{"compound": "Co2RuSi", "space_group": "#225", "system": "keeping the Co2MnSi lattice", "method": "PET-OMat-S (machine-learned potential)", "remark": "without LO-TO splitting", "maximum zone-center phonon frequency (no LO-TO splitting) [cm-1]": 296}
{"compound": "Mg2CdZn3O6", "space_group": "R3", "system": "+1.2% uniaxial strain along [0001]", "method": "DFT (PBEsol)", "remark": "without LO-TO splitting", "maximum zone-center phonon frequency (no LO-TO splitting) [cm-1]": 573}
{"compound": "Pd2Au", "space_group": "#71", "system": "under +6.75% shear between [100] and [010]", "method": "EAM (force field)", "remark": "without LO-TO splitting", "maximum zone-center phonon frequency (no LO-TO splitting) [cm-1]": 176}
{"compound": "Sc2GaN3", "space_group": "P-3m1", "system": "-0.8% uniaxial strain along [11-20]", "method": "PET-MAD-S 1.6 (machine-learned potential)", "remark": "without LO-TO splitting", "maximum zone-center phonon frequency (no LO-TO splitting) [cm-1]": 701}